BaV3O8 (space group No. 11), Ru atom occupying a vanadium lattice site (Ru_V) (site 2 of 3), 1 of 12 replaced by HLE16 -> computed maximum bandgap in the neighbourhood of the Fermi energy 0.499 eV, computed energy gap between occupied and unoccupied states 0.073 eV
KCu2TaSe4 (space group No. 6) by DFT-HSE06 -> computed maximum bandgap in the neighbourhood of the Fermi energy 2.547 eV, computed energy gap between occupied and unoccupied states 2.547 eV